First-principles data

HSE06 on r2SCAN geometries gives an H atom (neighbours Ga at 1.70 Å (which has 4 O), In at 2.00 Å (4 O); nearest O at 2.57 and 2.75 Å) at an O vacancy holding one H (charge +1; as H on metal; the missing O was bonded to 2 In and 1 Ga; nearest metals Ga at 1.9 Å, In at 2.1 Å, In at 2.7 Å, In at 3.5 Å and In at 3.6 Å) in am-InGaZnO4 (remark: such values missed their lab check, which had only other elements; a learned potential made the glass) a ²H QCC (C_Q) of 0.045 MHz and a quadrupolar asymmetry of 0.68.